Simulation summary

| Crystal | Space group | Case | Functional | Remark | Substitution energy [eV] |
|---|---|---|---|---|---|
| HfSnSi2O8 | I-4m2 | B substituting for Si (site 1 of 2), 1 in 6 | PET-OMat-S (machine-learned potential) | - | 3.50 |
| inverse spinel Cd2SnO4 | Imma | F substituting for O (next to 3 Cd and 1 Sn), 1 in 16 | PBEsol | doubtful: it includes the strain energy of another functional's geometry | -0.79 |
| KCdSb | P4/nmm, tetragonal | S(Sb) defect, 1-in-8 replacement | vdW-DF-cx | doubtful: it includes the strain energy of another functional's geometry | -0.62 |
| CaF2-type PtGa2 | - | Si(Ga) defect, 1-in-16 replacement | PET-OMat-S (machine-learned potential) | - | 0.11 |
| HfTiS2Se2 | - | P substituting for S in a sheet, 1 in 12 | AM05 | doubtful: it includes the strain energy of another functional's geometry | 2.30 |
| Ga5AlAs6 | P3m1 | In substituting for Ga (site 2 of 5), 1 in 15 | AM05 | doubtful: it includes the strain energy of another functional's geometry | 0.36 |
| Ti5Ga4 | P63/mcm, hexagonal | In(Ga) defect (9-fold site), 1-in-16 replacement | r2SCAN | - | 0.54 |
| HfVSi | P4/nmm, tetragonal | Ge(Si) defect, 1-in-8 replacement | LDA | doubtful: it includes the strain energy of another functional's geometry | 0.27 |
| ordered W0.25Mo0.75S2 | Pmm2, orthorhombic | As(S) defect (site 4 of 4), 1-in-16 replacement | PET-MAD-S 1.6+D3(BJ) (machine-learned potential) | - | 1.51 |
| LiPd2Cu | Fm-3m, cubic | Fe(Pd) defect, 1-in-16 replacement | r2SCAN+rVV10 | doubtful: it includes the strain energy of another functional's geometry | 0.96 |
| double perovskite Ba2ScNbO6 | Fm-3m | Sr substituting for Sc, 1 in 4 | MACE-MPA-0 (machine-learned potential) | - | 4.88 |
| ordered In0.4Ga0.4Al0.2P | Cm, monoclinic | Pb(In) defect (site 1 of 2), 1-in-6 replacement | SevenNet-0 (machine-learned potential) | - | 1.15 |
| MnFeAuAl | F-43m, cubic | Co(Au) defect, 1-in-8 replacement | r2SCAN | doubtful: it includes the strain energy of another functional's geometry | 0.19 |
| BaSnS2 | P21/c, monoclinic | La(Ba) defect, 1-in-8 replacement | PBE | - | 0.59 |
| HfZrCN | P3m1 | S substituting for N, 1 in 9 | PBEsol | doubtful: it includes the strain energy of another functional's geometry | 1.78 |
| face-centered cubic Pt | - | Zn(Pt) defect, 1-in-27 replacement | LDA | doubtful: it includes the strain energy of another functional's geometry | -1.41 |
| ordered Sn0.125Si0.375Ge0.5 | P3m1, trigonal | Bi(Ge) defect (site 3 of 4), 1-in-16 replacement | PBE | doubtful: it includes the strain energy of another functional's geometry | 1.26 |
| CdInAlO4 | R3m | Pb substituting for Al, 1 in 4 | vdW-DF2 | doubtful: it includes the strain energy of another functional's geometry | 6.16 |
| GaP | P3m1, trigonal | Ge(Ga) defect, 1-in-18 replacement | r2SCAN | doubtful: it includes the strain energy of another functional's geometry | 1.80 |
| RbCl | R-3m | Se substituting for Cl, under +1% of biaxial strain in the (111) plane, 1 in 16 | PBE | - | 3.30 |
| fcc Co | - | Ag(Co) defect, 1-in-27 replacement | PBE | - | 1.46 |
| Pb3S2Se | P-1, triclinic | Br(S) defect (site 3 of 3), 1-in-12 replacement | r2SCAN+rVV10 | doubtful: it includes the strain energy of another functional's geometry | -0.07 |
| W4MoN5 | P-6m2 | C substituting for N (site 1 of 3), 1 in 20 | r2SCAN | doubtful: the cells may differ in a second way, such as a distortion that only some of them made, so their differences needn't come from the stated change | -0.55 |
| HfGeO4 | C2/c | Sb substituting for Hf, 1 in 4 | PBE | doubtful | 8.16 |
| SrCuSb | P63/mmc, hexagonal | Ge(Sb) defect, 1-in-8 replacement | PET-MAD-S 1.6 (machine-learned potential) | - | 1.06 |
| ordered Mg0.25Zn0.75S0.75Se0.25 | R3m, rhombohedral | Ga(Zn) defect (next to 4 S), 1-in-12 replacement | PET-OMat-S+D3(BJ) (machine-learned potential) | - | 0.94 |
| B12AsP | R3m, rhombohedral | Si(B) defect (site 1 of 4), 1-in-48 replacement | PBEsol | - | 3.83 |
| Ti9WGe6 | Amm2, orthorhombic | Al(Ge) defect (site 2 of 4), 1-in-12 replacement | PBE | - | 0.94 |
| ordered TaS0.5Se1.5 | P3m1, trigonal | I(Se) defect (site 3 of 3), 1-in-12 replacement | r2SCAN | doubtful: it includes the strain energy of another functional's geometry | 0.11 |
| AlN | F-43m, cubic | Cd(Al) defect, 1-in-27 replacement | PBEsol | - | 5.77 |
| zinc blende Si0.5Ge0.5 | F-43m, cubic | Sn(Si) defect, 1-in-16 replacement | SevenNet-0 (machine-learned potential) | - | 0.20 |
| TiSiC2 | P3m1, trigonal | N(C) defect (site 2 of 6), 1-in-24 replacement | r2SCAN | - | -2.47 |